Simulation summary

The etch step (*Ge)2GeI2 + I(g) → (*Ge)GeI3 + *Ge• (I• breaking the Ge-Ge back bond; once the site has reacted with 1 HI) on Ge(100)(2×1)-H, one H atop each dimer atom (surface area of 1.28 nm² per cell) was studied in r2SCAN+rVV10, where its new Ge–I bond length in the product equals 2.58 Å.